First-principles data

Task: estimate the r²SCAN result for a recoiling N atom in GaN (P63mc) (wurtzite structure, bonded to 4 Ga, 192-atom cell at 0 K, kicked along [-1 0.57 0.43 0.55], 33° from pointing at a bonded neighbour, on a line that passes 1.1 Å from the Ga atom 1.6 Å ahead, one trajectory after a recoil of 17.2 eV) (remark: not checked against measurements).
Answer: stored energy E_stored of the displacement damage after structural relaxation 8.21 eV

Task: estimate the HSE06 ΔSCF result for a Si atom (bonded to 4 O at 1.58 to 1.79 Å; 2.3 Å from the defect's centre; 6.2 Å into the amorphous SiO2 from the other interface) at an O vacancy (charge +2; 6.2 Å into the amorphous SiO2 from the interface) in a stack of monoclinic HfO2(001) film on an amorphous SiO2 substrate (remark: atoms' shifts narrowly missed their lab check; one small model of the interface; includes a wider rearrangement of the stack; not converged with the cell's size; the frozen core made Si's shifts 12% too large in test molecules).
Answer: Si 2p core-level shift relative to the same atom in the defect-free structure 1.79 eV

Task: estimate the HSE06 at r2SCAN's lattice result for the v_As-H_i associate in zinc-blende GaAs (charge +2, C3v symmetry, local vibrational mode: the 2nd highest of 2, a bend or wag of H across its bond to Ga, 2-fold degenerate).
Answer: ω_harm (64-site cell, 1 k-point) 509 cm⁻¹

Q: What does LAK on r2SCAN geometries give for an In atom (bonded to 6 O; 2.90 Å from the defect) at an O vacancy with one H 3.5 Å away (charge -1; as H on metal; the missing O was bonded to 2 In and 1 Ga; the metals nearest to the vacant site are In at 1.7 Å, In at 1.8 Å, In at 2.1 Å, In at 3.0 Å and In at 3.6 Å) in amorphous In-Ga-Zn oxide (In:Ga:Zn = 4:1:1) (remark: such values missed their lab check, which had only other elements; a learned potential made the glass; it may ionize in a larger cell; metals trap two of the electrons, and in HSE06 such forms are almost never as stable as charge +1; the sign means little, as η is near 1)?
A: The C_Q(¹¹⁵In) is 136 MHz.

Task: estimate the PW6B95-D3(BJ)//ωB97X-D3(BJ) result for the gas-phase proton-transfer reaction Nb(CH3)3Cl2 + CH3OH → Nb(CH3O)(CH3)2Cl2 + CH4 (remark: the same calculation in ωB97M-V missed its lab check on activation energies).
Answer: activation enthalpy ΔH‡ at 298 K for the singlet pathway from isolated reactants 31.7 kJ mol⁻¹

Task: estimate the r2SCAN with semicore states result for an In atom (bonded to 5 O at 2.06 to 2.22 Å) in amorphous In-Ga-Zn oxide (In:Ga:Zn = 3:1:1) (defect-free, quenched sample 7) (remark: such values missed their lab check, which had only other elements; a learned potential made the glass).
Answer: C_Q(¹¹⁵In) 322 MHz

Q: What does r2SCAN+rVV10 give for a surface O atom (bonded to 2 Hf, and to Si of the adsorbate; level with the adsorbate-free surface's top heavy atom) beside intact adsorbed SiH4 on pristine monoclinic HfO2(-111) (at a coverage of 0.76/nm²) (remark: at best metastable, as a reacted form is lower)?
A: The minimum bond distance r_min(O–Hf) is 2.06 Å, the longest O–Hf bond length is 2.19 Å and the O–Si bond length to the adsorbate is 1.73 Å.

Q: What does HSE06 give for the point defect P_O in ordered Mg0.5Zn0.5O (Pmc2_1) (ordered alloy, lattice site 2a, coordination shell Mg ×2, Zn ×2 at avg. 1.98 Å) (remark: the host's gap may be too narrow; not checked against measurements)?
A: The transition level (3+/5+) above E_v is 1.86 eV, the transition level (3+/5+) below E_c is 2.00 eV, the transition level (+/3+) above E_v is 1.88 eV, the transition level (+/3+) below E_c is 1.99 eV, the donor level (0/+) above E_v is 2.11 eV and the donor level (0/+) below E_c is 1.75 eV.

Q: What does r2SCAN+rVV10 give for Co_2/AlN(10-10) (clean surface) (most stable cluster geometry obtained, surface reaction not included) (remark: this method missed its lab check; the reference is hcp Co, though this method puts fcc lower)?
A: The formation energy per atom relative to the bulk metal is 1.66 eV.

Task: estimate the LC-ωPBE-D3(BJ)/SMD//B3LYP-D4 result for HCl attack on a GeH(SiH3)2-OH cluster representing SiGe with Ge–O bond rupture in aqueous medium (associative mechanism, 3 additional explicit waters, preformed etchant complex at 1 mol/L) (remark: this method missed its lab check).
Answer: ΔG‡ at 25 °C (maximum rise in G from the reactants or any prior minimum) 15.5 kJ mol⁻¹ and log10 of the Eyring rate constant per bond (s⁻¹) at 25 °C and 1 M preassociated etchant 10.1

Q: What does r²SCAN give for an O atom (bonded to 1 In and 2 Ga; 3.29 Å from the defect) at an O vacancy (charge +2; the missing O was bonded to 3 Ga; nearest metals Ga at 2.1 Å, Ga at 2.4 Å, Ga at 2.5 Å, In at 3.2 Å and Ga at 3.3 Å) in amorphous In-Ga-O with In:Ga = 1:2 (remark: not checked against measurements; a learned potential made the glass; without the cell's charged background, about 0.2 eV higher per unit of positive charge; with the core hole its sign may differ)?
A: The O 1s XPS binding energy shift (initial-state approximation) referenced to the mean of all O sites in the defect-free film is 0.36 eV and the initial-state O 1s core-level binding energy shift relative to the same atom in the defect-free structure is -0.06 eV.

Q: What does HSE06 ΔSCF on r2SCAN geometries give for an O atom (neighbours Ga at 1.92 Å (which has 4 O), Ga at 1.98 Å (3 O), Ga at 2.03 Å (5 O), Zn at 2.18 Å (4 O); 2.8 Å from the defect) at interstitial H (charge -1; as H on metal; nearest metals Ga at 1.5 Å, Ga at 3.3 Å, Zn at 3.3 Å, Ga at 3.3 Å and Ga at 3.4 Å) in amorphous Ga-Zn-O with Ga:Zn = 2:1 (remark: not checked against measurements; a learned potential made the glass; usually not the lowest form at this charge; includes a lasting rearrangement of the glass; without the cell's charged background, about 0.2 eV higher per unit of positive charge)?
A: The O 1s core-level binding energy shift relative to the O average in the defect-free film is 0.76 eV.

Q: What does RPBE//rev-vdW-DF2 give for the reaction CH3OH* → CH3* + OH* on Al-terminated Ni2Al3(10-11)?
A: The forward activation barrier from the adsorbed reactant is 0.93 eV and the E_a,app (from the gas-phase reactant) is 0.47 eV.

Q: What does rev-vdW-DF2//r2SCAN+rVV10 give for the removal of one surface atom as GeS(g) on initially bare Ge(100), with buckled dimers (p(2×2)), after adsorbing 12.5 S per nm² (1.28 nm² cell) (remark: not checked against measurements; a rebuilt layer, which a real surface needn't reach; an upper bound)?
A: The removal energy at the easiest site found, with any ligands taken from the surface is 2.38 eV.

Q: What does r2SCAN+rVV10 give for the reaction Al-O + NH3 → Al-NH2 + H-O of one molecule with one Al-O bond in amorphous LaAlO3 (at one 1.76 Å bond picked as typical, with the attacked Al bonded to 4 O, and the leaving O to 2 Al and 1 La at angles of 120° and 134° to the bond) (remark: barely checked against measurements; a learned potential made the glass; other bonds change too; probably about 0.2 eV too low, to judge by coupled cluster on molecules; the search is unsure in glasses with a metal; the attacked bond doesn't fully break)?
A: The E_TS (vs. free gas + empty glass) is 1.91 eV and the E_act with respect to the molecule's most favorable state next to the bond is 0.19 eV.

Task: estimate the harmonic transition-state theory on RPBE//rev-vdW-DF2 result for the reaction MoOCl4* → MoOCl3* + Cl* on Mo(110) precovered with 14.3 Al per nm² (1.12 nm² cell) (remark: may be too fast, as any rise to the separated fragments isn't counted).
Answer: log10 of the reaction probability per incident gas molecule at 300 °C 0.0